{"compound": "CuInP2S6-type monolayer of CuInP2Se6", "system": "strain: -2% biaxial, structure: nonpolar, lattice: as in the polar phase", "method": "r²SCAN+rVV10", "remark": "not checked against measurements", "relative energy with respect to the polar structure [meV per 10-atom cell]": 47.02}